Computed values

crystal	symmetry	theory	formation energy [eV per atom]
C10H14Cl6Ga2S2	C2/c	r2SCAN+rVV10	-0.41
GaPd3Sn4Sr2	P-4m2	r2SCAN	-0.67